Calculated properties

compound; space group; system; method; result
V2Ni3; Cmcm; (100) surface, t_film = 12.6 Å; PBEsol; E_surf 3.00 J m⁻²
Zr4Ti4Cu3Ag; Cm; -; r²SCAN; formation energy from the elements -0.09 eV per atom
SrMgPd4Sn2; R-3m; (11-20) surface, t_film = 11.3 Å; r2SCAN+D3(BJ)-ATM; E_surf 1.13 J m⁻²
SrAgAl6; P4/mmm; -; HSE03+SOC; mean density of states in a window of roughly ±0.4 eV centred on EF 0.247 states/eV per atom